We ran PET-OMAD-S (machine-learned potential) on HfRhAs (space group Pnma) and found that its average volume per atom is 16 Å³/atom.
We ran PET-OMAD-S (machine-learned potential) on Mg5LaY2 intermetallic (space group I4/mmm) and found that its average volume per atom is 26 Å³/atom.
When As1 Ga1 In3 Sb3 (space group Pm) is calculated with PET-MAD-S 1.6 (machine-learned potential), the average volume per atom is 33 Å³/atom.
We ran r2SCAN on ZrTaNi4Si4 (space group Cmmm) and found that its average volume per atom is 13 Å³/atom.
We ran PET-MAD-S 1.6 (machine-learned potential) on calcium gold tin nitride (Ca4AuSnN2) (space group Amm2) and found that its average volume per atom is 21 Å³/atom.
We ran rev-vdW-DF2 on Pd1 Pt5 S3 Te9 (space group Cm) and found that its average volume per atom is 24 Å³/atom.
We ran PBEsol on MgGaAlSe3Te (space group P1) and found that its average volume per atom is 27 Å³/atom.
We ran PET-MAD-S 1.6 (machine-learned potential) on Ti2MoCu intermetallic (space group P4/mmm) and found that its average volume per atom is 15 Å³/atom.